DFT results

freestanding ZrO2 membrane with (001) faces and 6 cation layers, derived from the tetragonal P42/nmc polymorph, indexed on a 3.6 × 3.6 × 5.2 Å cell, with 1 NH3 taken up on each face per 26 Å² cell; r2SCAN+rVV10 (remark: not checked against measurements; the film left that phase as it relaxed, and what it became depends on the search); mean cation–NH3 bond distance for 1-fold coordinated NH3 at the surface: 2.39 angstrom; mean Bader charge q_B of surface NH3 ligands bound to 1 metal centre: 0.05 e; average bond length of 2-fold coordinated surface O: 2.04 angstrom; mean QTAIM charge of surface O with 2 nearest-neighbour cations: -1.30 e; average bond length of 3-fold coordinated surface O: 2.07 angstrom; mean QTAIM charge of surface O with 3 nearest-neighbour cations: -1.31 e